Computed values

RPBE//rev-vdW-DF2 run on SiH3N(CH3)2* → SiH2N(CH3)2* + H* on Co/Si-terminated CoSi2(110) (remark: not checked against measurements; an adsorbed state has a lower form, perhaps behind a barrier) finished: reaction energy with each species adsorbed separately = -0.63 eV
optB88-vdW//rev-vdW-DF2 run on decomposition of adsorbed Al(CH3)2Cl to adsorbed Al(CH3)Cl and adsorbed CH3 on the Rh(100) surface (remark: this method puts whole depositions too far uphill) finished: reaction energy with each species adsorbed separately = -0.37 eV
RPBE//rev-vdW-DF2 run on the reaction cyclo[CH(SiCl)CHCHCHCH]* → (Cp)* + SiCl* on Si-terminated Mo5Si3(110) (remark: not checked against measurements) finished: reaction energy with each species adsorbed separately = 0.43 eV
rev-vdW-DF2 run on reaction Ru(chd)(CO)3* → Ru(chd)(CO)2* + CO* on Ru(10-11), chd: 1,3-cyclohexadiene (remark: this method puts whole depositions too far uphill) finished: reaction energy with each species adsorbed separately = -0.57 eV